Calculated properties

crystal; space group; functional; average volume per atom [Å^3/atom]
tetragonal Ta₂W₂As; P4mm; r2SCAN meta-GGA; 16.9